Simulation summary

Formula, Symmetry, Case, Method, Result
MnAlB4, Pbam, -, r2SCAN, atomic volume 8 Å^3/atom
ScZr5N4, C2/m, -, r2SCAN, incompressibility 179 GPa
Sc2W7, I4/mmm, spin-restricted, r²SCAN+rVV10, E_f 0.2 eV atom⁻¹
InAlTiGeO6, C2, -, HSE06, computed E_gap 3.9 eV
AgBi3, Imm2, (121) surface, r²SCAN+rVV10, specific surface energy 0.5 J/m2
TlLu7Ge4O20, P1, -, r2SCAN, atomic volume 14 Å^3/atom
Sr16Zr7PoO32, P-1, -, r²SCAN0, net spin moment 0.0 Bohr magnetons per atom
full-Heusler Pd2MnGe, -, -, r2SCAN, incompressibility 148 GPa
Ca(BF4)2, I4_1/acd, -, r2SCAN, computed E_gap 9.4 eV
K3Na2In4I9, Immm, -, HSE06 with spin-orbit coupling, offset of the lowest direct bandgap above the fundamental bandgap (HSE06 hybrid functional with spin–orbit interaction) 0.00 eV; decrease in the HSE06 bandgap on including SOC 0.06 eV
HgInGaSnP4, I-4, -, DD-RSH-CAM with spin-orbit coupling, computed E_gap 1.2 eV
Ba8Sr7Hg(O2)16, P1, (110) surface, r2SCAN, specific surface energy 0.4 J/m2
Ga2Si2O7, C2/c, -, r2SCAN, modulus of elasticity in shear 72 GPa; tensile modulus 182 GPa
ZnGaON, Pmn2_1, substitutional Li on the Zn site (LiZn), "r²SCAN, against HSE06's band edges", acceptor charge transition level referenced to the VBM 0.96 eV; depth of the defect's deepest level from the nearer band edge 0.96 eV
KTi2O2N, P6_3/mmc, -, r2SCAN, incompressibility 167 GPa
Ca2MgMoO6, P-1, -, r2SCAN, incompressibility 124 GPa